Crystal & System & Method & Remark & Result \\
\hline
bare (110) surface of NiAl & ordered monolayer of the carboxylic acid C13H26O2 (R-COOH → RCOO* + ½ H2, R = dodecyl), coverage 4.33 molecules nm⁻², 1 per surface cell & BEEF-vdW on rev-vdW-DF2 geometries & not checked against measurements & reaction energy per molecule (from the uncoated surface and the gas, negative if favourable) -2.20 eV; work function of the uncoated surface 4.93 eV \\
NiCp(NO) adsorbed on Si-terminated NiSi2(111) precovered with 15.6 Ni per nm² & 1.15 nm² cell & optB88-vdW//rev-vdW-DF2 & the same calculation in rev-vdW-DF2 missed its lab check on clean surfaces & adsorption energy (negative if bound) -2.44 eV \\